Formula	Space group	Case	Theory	Remark	Result
Cu3Mg3Ca	P63/m	(0001) facet, 4.2 Å thick layer	HSE06	doubtful: it includes the strain energy of another functional's geometry	E_surf 0.85 J/m²
Zn2Au2Mg3	Cmmm	-	PET-MAD-S 1.6 (machine-learned potential)	-	frequency of the lowest Γ-point optical mode (negative values denote imaginary frequencies) 44.58 cm^-1
Au2Pd5Fe	I4/mmm	manganese at the iron position, sublattice concentration 1/4	PBEsol	-	substitutional energy -0.69 eV
MoTa3As3P	Cm	-	PET-MAD-S 1.6 (machine-learned potential)	-	frequency of the lowest Γ-point optical mode (negative values denote imaginary frequencies) 111.0 cm^-1